Computed values

Crystal  Case  Functional  Remark  O 1s BE shift (initial state only) vs. mean O BE of the defect-free film [eV]  O 1s binding energy shift in the initial-state approximation, relative to the same atom without the defect [eV]
amorphous InGaZnO4 (cooled at 270 K/ps)  O atom (bonded to 2 In and 1 Ga; 3.69 Å from the defect) at interstitial H (charge -1; as a hydroxyl; nearest metals Ga at 2.5 Å, Zn at 2.6 Å, Zn at 2.7 Å, In at 2.7 Å and Zn at 2.8 Å)  r2SCAN  not checked against measurements; a learned potential made the glass; it may ionize in a larger cell; metals trap two of the electrons, and in HSE06 such forms are almost never as stable as charge +1; includes a lasting rearrangement of the glass; without the cell's charged background, about 0.2 eV higher per unit of positive charge; with the core hole its sign may differ  -0.07  -0.10